First-principles data

| Crystal | Case | Theory | Remark | Hydrogen-bond distance to the H of the donor O–H group [Å] | z coordinate relative to the highest non-hydrogen atom of the slab without adsorbate [Å] |
|---|---|---|---|---|---|
| α-Al₂O₃ (0001) (hydroxylated, bridging OH: 15.3 nm⁻²) | Cl atom (in Cl3Hf; bonded to Hf; accepting an H bond from O; Cl-Hf 2.44 Å) of the adsorbed product of the step O-H* + HfCl4 → O-HfCl3* + HCl, adsorbate coverage of 0.73 per nm² | r2SCAN+rVV10 | the product may have lower forms | 2.32 | 2.7 |
| amorphous SiO₂ surface with OH at an areal density of 4.1 nm⁻² | Cl atom (in Cl3Ta; bonded to Ta; accepting an H bond from O; Cl-Ta 2.33 Å; one of 2 alike) of the adsorbed product of the step O-H* + O-TaCl4* → (O)2TaCl3* + HCl (earlier: TaCl5 binds at O-H and loses Cl as HCl), adsorbate coverage of 0.69 per nm² | r2SCAN+rVV10 | one small patch, and a learned potential made the glass; the surface is metastable, as it has a lower form; the product may have lower forms | 2.46 | 1.7 |